DFT results

HSE06 ΔSCF on r2SCAN+rVV10 geometries gives an I atom (bonded to Hf, and to Hf of the surface; I-Hf 2.93 Å, I-surface Hf 3.18 Å) of intact adsorbed HfI4 on clean monoclinic HfO2(-111) surface (adsorption density 0.76 nm⁻²) (remark: not checked against measurements) a core-level I 3d5/2 binding-energy shift (relative to I bonded to Hf in gaseous HfI4) of -2.10 eV.